Crystal  System  Theory  Result
gaseous MoSCl2⁺  doublet, cation of: dichlorosulfidomolybdenum  ωB97X-D3(BJ)  interatomic distance d(Mo-S) 2.021 Å; center–ligand internuclear distance R(Mo–Cl) 2.165 Å; θ(Cl–Mo–Cl) 120 deg; Cl–Mo–S interatomic angle 110 deg
gaseous MoSF3  name: trifluorosulfidomolybdenum  ωB97X-D3(BJ)  interatomic distance d(Mo-S) 2.073 Å; center–ligand internuclear distance R(Mo–F) 1.839 Å; minimum F-Mo-F angle 104 deg; θ_max(F–Mo–F) 118 deg; min ∠F-Mo-S 106 deg; θ_max(F–Mo–S) 119 deg
gaseous MoS2  name: molybdenum disulfide  ωB97X-D3(BJ)  center–ligand internuclear distance R(Mo–S) 2.084 Å; θ(S–Mo–S) 114 deg
gaseous MoS2⁺  doublet, cation of: molybdenum disulfide  ωB97X-D3(BJ)  center–ligand internuclear distance R(Mo–S) 2.040 Å; θ(S–Mo–S) 105 deg